SnC₂N₂Se₂ (P1̄), under an applied pressure of 3 GPa | rev-vdW-DF2 | atomic volume: 18.5 Å³/atom